Calculated properties

A Cl atom (bonded to 3 Mo of the surface) of reacted SiCl4 (split into Cl3Si (on O) and Cl (on Mo)) on O(2×1)/Mo(110) with threefold-hollow adsorption at θ_O = 0.5 (coverage = 0.89/nm2) was studied in r2SCAN ΔSCF on r2SCAN+rVV10 geometries (remark: its lab check passed, but had no case like this; other products may be lower), where its core-level Cl 2p3/2 binding energy (from the Fermi level, calibrated to one measured line) equals 199.09 eV.
Within DFT (PBEsol), w-Al0.67Sc0.33N with 4.17% of the anion sites occupied by C and 4.17% by O (no applied stress, one SQS realization with cell contents Al32Sc16C2N44O2) (remark: the same calculation in r2SCAN+rVV10 missed its lab check) is found to have an optical permittivity perpendicular to c of 5.48 and an optical permittivity along c of 5.93.